With DFT (PBEsol), we obtain for the band of the Mo-O stretch of O bonded to Hf and Mo (the lower in wavenumber of 2 such; one mode per cell) at the reacting site after the step MoO2Cl2 → MoO2Cl* + Cl* on adsorbate-free (-111) face of monoclinic-phase HfO2 (1.3 nm² surface cell) (remark: such values missed their lab check in r2SCAN+rVV10; the product may have lower forms) a harm. freq. of 828 cm-1.